{"compound": "AgBSe2", "space_group": "Cm", "method": "r2SCAN+rVV10", "electron effective mass along an axis tilted 29 degrees from [101] [m₀]": 0.14, "electron effective mass along an axis tilted 12 degrees from [10−1] [m₀]": 0.27, "effective mass of electrons along the crystallographic b axis [m₀]": 2.4}